{"compound": "gaseous VO(NMe2)3", "method": "PBE0-D3(BJ)", "dipole moment [D]": 2.89, "HOMO energy [eV]": -5.68, "calculated HOMO-LUMO gap [eV]": 4.68, "zero-point energy [kJ/mol]": 655.0, "standard entropy at 298 K [J/(mol K)]": 522, "harmonic wavenumber of the strongest infrared band [cm-1]": 2979}
{"compound": "gaseous In(NMe2)(OiPr)2", "method": "PBE0-D3(BJ)", "dipole moment [D]": 1.95, "HOMO energy [eV]": -6.09, "calculated HOMO-LUMO gap [eV]": 4.98, "zero-point energy [kJ/mol]": 726.0, "standard entropy at 298 K [J/(mol K)]": 573, "harmonic wavenumber of the strongest infrared band [cm-1]": 1003}
{"compound": "gaseous PtF5", "system": "name: platinum pentafluoride", "method": "ωB97M-V without VV10//ωB97X-D3(BJ)", "dipole moment [D]": 1.63}
{"compound": "single gas-phase pair of neutral Ar and As atoms", "system": "μ < 0 if As is δ−, lowest-energy electronic solution found", "method": "scalar-relativistic r2SCAN", "dipole moment (1.8 Å apart) [D]": -3.44, "dipole moment (2 Å apart) [D]": -2.97, "dipole moment (2.2 Å apart) [D]": -2.47, "dipole moment (2.4 Å apart) [D]": -1.68, "dipole moment (2.6 Å apart) [D]": -1.18, "dipole moment (2.8 Å apart) [D]": -0.80}
{"compound": "gaseous WCl5", "method": "ωB97X-D3(BJ)", "dipole moment [D]": 0.77}
{"compound": "gaseous MoHF3", "system": "name: trifluorohydridomolybdenum", "method": "ωB97M-V without VV10//ωB97X-D3(BJ)", "dipole moment [D]": 0.54}
{"compound": "gaseous SiF2(OMe)", "system": "name: difluoro(methoxo)silicon", "method": "ωB97M-V without VV10//ωB97X-D3(BJ)", "dipole moment [D]": 2.54}
{"compound": "gaseous SiF2", "method": "PBE0-D3(BJ)", "dipole moment [D]": 1.12, "HOMO energy [eV]": -8.38, "calculated HOMO-LUMO gap [eV]": 6.16, "zero-point energy [kJ/mol]": 12.2, "standard entropy at 298 K [J/(mol K)]": 257, "harmonic wavenumber of the strongest infrared band [cm-1]": 860}